compound, case, functional, remark, result
an isolated pair of neutral Al and V atoms, "lowest electronic state found, classical scattering by the repulsive part of the potential, by centre-of-mass energy", scalar-relativistic LDA, not checked against measurements, cross section for momentum transfer at an energy of 100 eV 3.04 Å²; cross section for momentum transfer at an energy of 300 eV 1.72 Å²; cross section for momentum transfer at an energy of 1000 eV 0.768 Å²; cross section for momentum transfer at an energy of 3000 eV 0.346 Å²
acetylacetonate adlayer on the Co/Si-terminated CoSi2(110) slab, "1.62 nm² cell, acac: acetylacetonate", RPBE//rev-vdW-DF2, not checked against measurements, "integral formation energy per adsorbate at 0.6 nm⁻² coverage, vs. CH4(g), H2O(g) and H2(g) 6.01 eV; integral formation energy per adsorbate at 1.2 nm⁻² coverage, vs. CH4(g), H2O(g) and H2(g) 6.11 eV; integral formation energy per adsorbate at 1.9 nm⁻² coverage, vs. CH4(g), H2O(g) and H2(g) 6.19 eV; integral formation energy per adsorbate at 2.5 nm⁻² coverage, vs. CH4(g), H2O(g) and H2(g) 6.44 eV; integral formation energy per adsorbate at 3.1 nm⁻² coverage, vs. CH4(g), H2O(g) and H2(g) 6.80 eV; integral formation energy per adsorbate at 3.7 nm⁻² coverage, vs. CH4(g), H2O(g) and H2(g) 7.21 eV"
AlH(CH3)2* dissociation to Al(CH3)2* + H* on the RhAl(110) surface exposing both Al and Rh, -, harmonic transition-state theory on r2SCAN+rVV10//rev-vdW-DF2, the same calculation in rev-vdW-DF2 missed its lab check on barriers; a bond is so stretched that an adsorbate may be little more than its pieces, log10(k_f/s⁻¹) at 200 °C 13.0; log10(k_f/s⁻¹) at 300 °C 13.1; log10(k_f/s⁻¹) at 400 °C 13.1
surface reaction CHNH_ads → CH_ads + NH_ads over Rh(111), -, harmonic transition-state theory on RPBE//rev-vdW-DF2, -, "log10(k_f/s⁻¹) at 200 °C 1.9; log10(k_f/s⁻¹) at 300 °C 3.9; log10(k_f/s⁻¹) at 400 °C 5.2; common logarithm of the rate constant of the back reaction in s⁻¹ per site, at 300 °C and unit coverages -1.5"
OH/4H-SiC(0001) (one OH on every first-layer Si), "reaction O-H* + MoO2Cl2 → O-MoO2Cl* + HCl, slab cell with a surface area of 0.98 nm²", r2SCAN+rVV10, not checked against measurements; on the hexagonally stacked one of this polytype's two terraces, E(adsorbed products) − E(separated reactants) -0.66 eV; reaction energy from the separated reactants to the separated products -0.32 eV; energy cost of desorbing the volatile by-product 0.34 eV
H-covered Si(111), "reaction SiHSiH3(g) + H* → SiH2(SiH3)* (insertion in a surface bond) at a surface Si atom, 1.15 nm² cell", RPBE//r2SCAN+rVV10, not checked against measurements; a structure isn't fully relaxed, "reaction energy ΔE, separated reactants → product -2.28 eV"
P21/c monoclinic HfO2 with 12.5% Al and 6.25% Ce cation-site substitution and 3.12% compensating O-site vacancies, "relaxed lattice parameters and positions (zero stress), one Hf26Al4Ce2O62 SQS, no configurational averaging", r2SCAN+rVV10, not checked against measurements, mean electronic dielectric constant 4.55
amorphous InGaZnO4 surface at a coverage of 6.9 OH per nm², "C atom (bonded to 3 H and N; one of 10 alike) of intact adsorbed Ta(NMe2)5, coverage 0.86 × 10¹⁴ cm⁻²", PBEsol ΔSCF on r2SCAN+rVV10 geometries, "its lab check passed, but had no case like this; one small patch, and a learned potential made the glass; the surface is metastable, as it has a lower form; at best metastable, as a reacted form is lower", BE(C 1s) relative to E_vac of the surface prior to adsorption (single-line experimental calibration) 289.76 eV